Formula & Symmetry & Functional & Remark & top zone-centre optical mode [1/cm] \\
\hline
Au3 B1 Mg1 & Pm$\bar{3}$m & PBEsol & without LO-TO splitting & 473 \\